DFT results

Q: What does transition-state theory on rev-vdW-DF2//r2SCAN+rVV10 give for (ethylcyclopentadienyl)(pyrrolyl)ruthenium adsorbed on a full inhibitor layer of (dimethylamino)trimethylsilane (bound by SiMe3(NMe2) + H* → SiC3H9* + C2H7N; 0.7 per nm²) on methylated amorphous SiO2 (a model of SiOCH), with 2.8 Si-CH3 and 1.4 OH per nm² (1.45 nm² cell, gas at 10 Pa) (remark: not checked against measurements; one patch of a glass that a learned potential made; the slab may have a lower form; with estimated vibrations)?
A: The log10 of the equilibrium fractional coverage of the molecular (non-dissociated) precursor state at 250 °C, ignoring its reactions is -9.0.

Task: estimate the DFT-HSE06 result for a Mo$_{i}$ center in monoclinic hafnium(IV) oxide (P2$_1$/c) (charge -3, spin 1/2, about C1 symmetry, nucleus: Hf with 7 O at 2.06 to 2.34 Å and 1 Mo at 2.73 Å, 2.73 Å from the atom with the most spin) (remark: hardly checked against measurements for such a metal; this charge is never the stable one; the orbital term is left out, and may be large; the isotropic part lacks core polarization).
Answer: ¹⁷⁷Hf principal hyperfine coupling constant (smallest in magnitude) 32.5 MHz, intermediate-magnitude principal value of the ¹⁷⁷Hf hyperfine tensor 33.6 MHz and ¹⁷⁷Hf principal hyperfine coupling constant (largest in magnitude) 41.6 MHz

Task: estimate the DFT-r2SCAN result for an O atom (bonded to 1 In and 2 Ga; to 2 In and 2 Ga without the defect; 2.56 Å from the defect) at an O vacancy holding two H (charge 0; as two H on metals; the missing O was bonded to 2 In, 1 Ga and 1 Zn; nearest metals Ga at 1.7 Å, Zn at 2.1 Å, In at 2.5 Å, In at 2.8 Å and Ga at 2.9 Å) in low-density non-crystalline InGaZnO$_4$ (mass density 5.53 g/cm³) (remark: such values missed their lab check; a learned potential made the glass).
Answer: ¹⁷O QCC (C_Q) -3.00 MHz and EFG asymmetry parameter η 0.57

Task: estimate the r2SCAN+rVV10//rev-vdW-DF2 result for SiCl$_2$I$_2$_ads → SiClI$_2$_ads + Cl_ads on silicon-terminated NiSi$_2$(111) (remark: not checked against measurements).
Answer: energy of reaction with all species adsorbed separately -1.28 eV